Simulation summary

Task: estimate the AM05 result for Al4Pt2RhRu in No. 99.
Answer: calculated energy band gap 0.00 eV

Task: estimate the optB88-vdW result for a (101) film of HfPt2 (approximately 13 Å in thickness, {301}-oriented in the parent tetragonal frame, copper in place of the outermost platinum).
Answer: N(E) within ~0.2 eV of EF 0.459 states/eV per atom